DFT results

We ran SevenNet-0 (machine-learned potential) on Cs$_{2}$GaBSe$_{6}$ (P2$_{1}$, monoclinic) and found that its highest zone-center phonon frequency of the computed cell is 509.0 cm^-1 and its mixing energy relative to CsBSe$_{3}$ and CsGaSe$_{3}$ in the P21/c structure is 4.762 meV/atom.

We ran BLYP on the (001) facet of hafnium niobium oxide HfNbO4 (No. 14) (8.0 Å film) (remark: doubtful: it includes the strain energy of another functional's geometry) and found that its surface formation energy is 1.19 J/m².

When CsZnBAs$_{2}$O$_{8}$ (P$\bar{1}$, triclinic) is calculated with GGA-PBE (remark: doubtful: it includes the strain energy of another functional's geometry), the formation energy from the elements is -1.58 eV/atom.

We ran PET-OMAD-S+D3(BJ) (machine-learned potential) on a neutral As-on-In antisite (site 4 of 6) in In2PAs (Pmm2) (24-atom cell, from the pure elements) and found that its defect formation energy is 1.77 eV.

We ran GGA-PBE on the (110) facet of L10 MgIn (11.6 Å film) and found that its electronic DOS in a window of about ±0.2 eV centered on the Fermi energy is 0.490 states/eV per atom.

When the (100) facet of ordered ZrSi$_{0.5}$Ge$_{0.5}$ (Pmn2$_{1}$, orthorhombic) (11.5 Å film) is calculated with r²SCAN+D3(BJ), the WF is 3.48 eV.

When the (101) facet of Cu$_{2}$GeSe$_{4}$ (I$\bar{4}$2m, tetragonal) (4.8 Å film) is calculated with LDA, the electronic DOS in a window of about ±0.2 eV centered on the Fermi energy is 0.892 states/eV per atom.

We ran r²SCAN on an arsenic-for-sulfur substitution (site 2 of 6) in cadmium zinc sulfide (CdZn$_{5}$S$_{6}$) (P3m1, trigonal) (1 in 18) and found that its substitutional energy is 2.55 eV.

When a neutral magnesium interstitial in Mg$_{2}$Zn$_{4}$Se$_{3}$Te$_{3}$ (P3m1, trigonal) (36-atom cell) is calculated with HSE06@PBE, the computed width of the largest electronic gap close to E$_{F}$ is 0.879 eV and the computed E$_{LUMO}$ − E$_{HOMO}$ is 0.879 eV.

When the (11-20) surface of Li2NbBiO6 (R-3) (7.9 Å film) is calculated with GGA-PBEsol, the ionization potential (IP) is 7.04 eV.

We ran GGA-PBEsol on C substituting for N in AlN (F-43m) (1 in 16) and found that its a-axis length is 4.394 Å, its mean distance between the dopant and its 4 nearest neighbours is 1.954 Å and its ΔV$_{atom}$/V$_{atom}$ is 1.162 %.

We ran GGA-PBE on a (100) thin film of Ag-Sn compound Ag$_{3}$Sn (about 7 Å thick) and found that its WF is 4.35 eV.

When a neutral vacant aluminum site in Mg-Pt-Al compound Mg$_{3}$Pt$_{2}$Al (Fd$\bar{3}$m, cubic) (24-atom cell) is calculated with GGA-PBEsol, the electronic DOS in a window of about ±0.4 eV centered on the Fermi energy is 0.390 states/eV per atom.

When a nitrogen-for-carbon substitution in 2H-SiC (5.56% N) is calculated with r²SCAN, the a-axis length is 3.076 Å, the c is 5.024 Å, the mean distance between the dopant and its 4 nearest neighbours is 1.908 Å and the ΔV$_{atom}$/V$_{atom}$ is -0.362 %.

When a neutral O vacancy in IrO2 (P42/mnm) (24-atom cell, Ir-rich) is calculated with GGA-PBEsol, the defect formation energy is 2.25 eV.

When a two-dimensional (2D) nanosheet of SnGeSeTe (Pm, monoclinic) (1 layer) is calculated with r²SCAN+rVV10 (remark: doubtful), the CBM depth below vacuum is 3.25 eV.

We ran LDA on a neutral vacant hafnium site (site 3 of 3) in ordered Hf$_{0.75}$Zr$_{0.25}$Se$_{2}$ (P2/m, monoclinic) (24-atom cell, from the pure elements) (remark: doubtful: it includes the strain energy of another functional's geometry) and found that its defect formation energy is 7.10 eV.

When a two-dimensional (2D) nanosheet of lead tin oxide (PbSnO$_{2}$) (P4mm, tetragonal) (1 layer) is calculated with LDA (remark: doubtful), the ionization potential (IP) is 5.86 eV.

We ran PBE+D3(BJ) on N substituting for S (site 1 of 4) in WMoS2Se2 (P3m1) (1 in 12) and found that its computed E$_{LUMO}$ − E$_{HOMO}$ is 0.000 eV.

We ran GGA-PBEsol on an arsenic-for-germanium substitution in ordered Ge$_{0.125}$Si$_{0.875}$ (Pmm2, orthorhombic) (1 in 4) and found that its computed width of the largest electronic gap close to E$_{F}$ is 0.276 eV and its computed E$_{LUMO}$ − E$_{HOMO}$ is 0.000 eV.

When the (11-20) surface of CuCrS2 (R3m) (5.2 Å film) is calculated with vdW-DF2, the WF is 5.16 eV.

We ran r²SCAN on the (010) facet of aluminum niobium oxide (AlNbO$_{4}$) (Pbcn, orthorhombic) (16.9 Å film) and found that its computed smallest direct gap is 3.145 eV.

When the (010) facet of Pd-Ni compound PdNi$_{3}$ (P2$_{1}$/m, monoclinic) (5.4 Å film) is calculated with GGA-PBEsol, the surface formation energy is 2.30 J/m².

When a two-dimensional (2D) nanosheet of beta-V$_{2}$O$_{5}$ (P2$_{1}$/m, monoclinic) (2 layers) is calculated with PBE+D3(BJ) (remark: doubtful), the orientationally averaged effective hole mass (harmonic average) is 3.196 mₑ.

We ran GGA-PBEsol on the (010) surface of PtPdSi (C2/m) (5.9 Å film) and found that its electronic DOS in a window of about ±0.2 eV centered on the Fermi energy is 0.341 states/eV per atom.

We ran GGA-PBEsol on a neutral Al vacancy in LaYAl2O6 (R32) (40-atom cell) and found that its mean outward NN displacement Δr around the defect is 0.119 Å and its maximum atomic displacement in the host lattice is 0.566 Å.

When a (0001) film of Ag2Cu (about 13 Å thick ({111} on the underlying cubic axes), with Mg for the outermost Ag) is calculated with GGA-PBEsol, the average nearest-neighbor distance ⟨d$_{NN}$⟩ is 2.692 Å, the geometric thickness (center to center of the outermost atoms) is 11.03 Å and the shortest interatomic distance between a substituted site and the remainder of the film is 2.718 Å.

We ran LDA on the Co-Pt-Pd-Ni compound CoPtPd$_{4}$Ni$_{2}$ (R3m, rhombohedral) and found that its net magnetization is 0.53 Bohr magnetons per atom.

We ran PBE+D3(BJ) on NbMoW$_{2}$S$_{3}$Se$_{5}$ (Pm, monoclinic) and found that its electronic DOS in a window of about ±0.4 eV centered on the Fermi energy is 0.248 states/eV per atom and its mixing energy relative to NbW$_{3}$S$_{3}$Se$_{5}$ and NbMo$_{3}$S$_{3}$Se$_{5}$ in the Pm structure is -1.220 meV/atom.

We ran r²SCAN on a neutral tantalum interstitial in TaNbSi$_{2}$C$_{4}$ (P3m1, trigonal) (32-atom cell, from the pure elements) and found that its defect formation energy is 2.48 eV.

Experimentally, GaP (F-43m) has an ionisation energy of 6.05 eV. When the (10$\bar{1}$0) facet of wurtzite GaP (10.0 Å film) is calculated with PBE0@PBE, the ionization potential (IP) is 6.00 eV.

When InSe (R3m) is calculated with PET-OMAD-S+D3(BJ) (machine-learned potential), the atomic volume is 27.3 Å^3/atom.